When the Cd_{C} defect in cubic C (Fd-3m) (charge 0, spin 1, about C3v symmetry, nucleus: C with 4 C at 1.52 to 1.55 Å, 2.29 Å from the atom with the most spin, mean of 6 alike) is calculated with DD-PBE0 on HSE06 geometries, the isotropic ¹³C hyperfine coupling a is 15.1 MHz, the axial ¹³C hyperfine coupling b (A∥ = a + 2b) is 2.34 MHz and the net spin on the atom (in its Voronoi cell) is 0.035 electrons.

When Al on Si's site next to C on Si's site in 3C-SiC (F-43m) (3C polytype, charge 0, spin 1/2, about Cs symmetry, nucleus: C with 3 Si at 1.85 to 1.87 Å and 1 Al at 1.95 Å, 3.27 Å from the atom with the most spin, mean of 2 alike) is calculated with HSE06 hybrid DFT, the isotropic ¹³C hyperfine coupling a is 7.59 MHz, the axial ¹³C hyperfine coupling b (A∥ = a + 2b) is 5.87 MHz, the net spin on the atom (in its Voronoi cell) is 0.053 electrons, the net s spin on the atom (in its PAW sphere) is 0.002 electrons and the net p spin on the atom (in its PAW sphere) is 0.032 electrons.